Calculations on the (10$\bar{1}$4) face of rhombohedral MgTiN$_2$ (magnesium titanium nitride) [R$\bar{3}$m] with band alignment (HSE06, as a correction to r²SCAN+rVV10) yield a HSE06 limiting barrier height for carriers from InP of -1.02 eV, a HSE06 valence band offset (hole barrier) from InP at the most stable surface of -1.02 eV and a HSE06 conduction band offset relative to InP for the most stable surface of 0.88 eV.